Simulation summary

monoclinic Nb₅Mo(312̄) (space group #12) by DFT (r2SCAN) -> work function φ 3.99 eV
TaMo2 (space group I4/mmm), (105) surface by DFT (r2SCAN) -> work function φ 4.21 eV
Dy3Ni2B2N3 (space group I4/mmm), (110) surface, no spin by DFT (r2SCAN) -> work function φ 2.94 eV
rhombohedral Ta₆W(325̄1) (space group #148) by DFT-PBEsol -> work function φ 4.32 eV
La3Ta2N6 (space group I4/mmm), (001) surface by DFT (r2SCAN) -> work function φ 1.76 eV
trigonal ScTaC(0001) (space group #164) by r2SCAN+rVV10 -> work function φ 3.99 eV
tetragonal Nb₂W₃Mo₄(110) (space group #139) by DFT (r2SCAN) -> work function φ 4.57 eV
rhombohedral CaCu₄P₂(101̄4) (space group #166) by DFT (r2SCAN) -> work function φ 3.84 eV